Calculated properties

[PBEsol+DMFT] FeCo4Ga3 [#166], iridium-on-cobalt substitution (8-fold site), 1 in every 16 substituted: highest long-lived on-site d-electron moment in the paramagnetic (PM) phase = 2.593 μ_B, largest unscreened (instantaneous) d-shell local moment = 2.792 μ_B
[SOGGA] Sr8In2P [#2], neutral vacant strontium site (7-fold site), supercell of 33 atoms: DOS within ~0.4 eV of EF = 0.930 states/eV per atom
[LDA] YNiSn [P31m], neutral Sn-on-Ni antisite (next to 6 Sn and 3 Y), 27-atom cell, from the pure elements (remark: doubtful: it includes the strain energy of another functional's geometry): energy of formation = 1.59 eV
[HISS] Li3LuBr6 [#5]: calculated largest energy gap near the Fermi level = 6.419 eV, calculated energy of the lowest unoccupied state relative to the highest occupied state = 6.419 eV
[PBEsol] Cs2AuMnBr6 [#139]: volume = 31.7 Å³ per atom
[PBEsol] Hf3Si2 [P4/mbm], Nb substituting for Hf (6-fold site), 8.33% Nb: DOS within ~0.4 eV of EF = 0.612 states/eV per atom
[HSE06] K2Mo3As3 [P-6m2], P substituting for As (site 1 of 2), 1 in 12 (remark: doubtful: it includes the strain energy of another functional's geometry): substitution energy = -0.14 eV
[HSE06] (10-11)-oriented Y4Ir2Pd surface [#166], 4.1 Å thick (remark: doubtful: it includes the strain energy of another functional's geometry): specific surface energy = 1.20 J m⁻²
[r2SCAN] (001)-oriented Fe3Pt4Ni2 surface [#12], 7.6 Å thick: nearest-neighbor distance averaged over all atoms = 2.521 Å, film thickness measured between the outermost atomic centers = 6.348 Å, shortest nearest-neighbor distance = 2.480 Å
[M08-SO] Ag3VSSe3 [R3m], Cl substituting for S, 1 in 4: total magnetic moment per cell = 1 μ_B, largest atomic spin magnetic moment = 1.552 μ_B
[r2SCAN] ordered Mg0.125Cd0.5Zn0.375S [#156], arsenic-on-sulfur substitution (site 5 of 8), 1 in every 24 substituted (remark: doubtful: the moment doesn't fit the electron count, so bands are partly filled on this k-mesh): total magnetic moment per cell = 0.752 μ_B, largest atomic spin magnetic moment = 0.206 μ_B
[r2SCAN+rVV10] Y7FeI12 [#148], titanium-on-yttrium substitution (6-fold site), 1 in every 14 substituted: total magnetic moment per cell = 1 μ_B, largest atomic spin magnetic moment = 1.936 μ_B
[r2SCAN] Ta3WMo8 [Immm], (001) surface, 4.8 Å film: nearest-neighbor distance averaged over all atoms = 2.591 Å, film thickness measured between the outermost atomic centers = 3.070 Å, shortest nearest-neighbor distance = 2.478 Å
[SCAN+rVV10] BaCuAsS4 [I-4], neutral S interstitial, 28-atom cell, from the pure elements (remark: doubtful: it includes the strain energy of another functional's geometry): energy of formation = -0.28 eV
[HISS+SOC] (101)-oriented La2Hf2O5Se2 surface [#139], 12.0 Å thick: calculated band-gap energy = 2.94 eV
[r2SCAN+rVV10] (001)-oriented TiTa2Ge3Si3 surface [#5], 13.3 Å thick: calculated band-gap energy = 0.00 eV
[r2SCAN-L] Sr4Nb3O10 [#139]: DOS within ~0.4 eV of EF = 0.265 states/eV per atom
[r2SCAN] Pb6STe5 [P-1], neutral S-on-Te antisite (site 3 of 3), 24-atom cell: calculated largest energy gap near the Fermi level = 1.037 eV, calculated energy of the lowest unoccupied state relative to the highest occupied state = 1.037 eV
[HSE03] ordered Ga0.5Al0.5As0.5Sb0.5 [#160]: conduction-band effective mass = 0.07 m₀
[PET-MAD-S 1.6 (machine-learned potential)] V3Rh2 [#139]: volume = 13.5 Å³ per atom
[PET-OMAD-S (machine-learned potential)] AgCuTl2Cl6 [#139], gallium-on-thallium substitution, 1 in every 8 substituted (remark: doubtful: the cell's symmetry or starting geometry may have kept it from a lower structure): substitution energy = 0.96 eV
[r2SCAN+D3(BJ)] Li3Ba2NbN4 [#15], neutral vacant niobium site, supercell of 60 atoms (remark: doubtful: a label or description may not fit the structure that was computed): total magnetic moment per cell = 5 μ_B, largest atomic spin magnetic moment = 0.933 μ_B
[r2SCAN] CuAl2-type Ta2Ni, gallium-on-nickel substitution, 1 in every 8 substituted: substitution energy = 0.07 eV
[PBEsol] (11-20)-oriented ordered Rb0.5K0.5AgTe surface [#164], 9.5 Å thick: VBM depth below vacuum = 4.46 eV
[r2SCAN] Ca2Ga6SiGe [Amm2]: volume = 20.1 Å³ per atom
[MACE-MPA-0 (machine-learned potential)] PdIn2 [#225]: lowest optical phonon frequency at Γ (imaginary shown as negative) = 121.5 1/cm
[r2SCAN] BaMnWO6 [#149], neutral vacant oxygen site, supercell of 27 atoms: total magnetic moment per cell = 11 μ_B, largest atomic spin magnetic moment = 3.350 μ_B
[HSE06+D3(BJ)] ordered NbMo0.5W0.5Se4 [#25]: E_f = -0.82 eV atom⁻¹
[r2SCAN+rVV10] (100)-oriented Nb2MnSi2 surface [#127], 12.6 Å thick (remark: not the ground state; doubtful: it includes the strain energy of another functional's geometry): specific surface energy = 2.94 J m⁻²
[r2SCAN+SOC] NbWMoS6 [#156]: DOS within ~0.4 eV of EF = 0.251 states/eV per atom
[HSE12] Rh2CoAl, (11-20) film, about 8 Å thick, with nickel in place of the outermost aluminum: net magnetic moment μ = 1.05 Bohr magnetons per atom
[PBEsol] MnCoGa [I4mm], (100) surface, 7.4 Å film: specific surface energy = 2.07 J m⁻²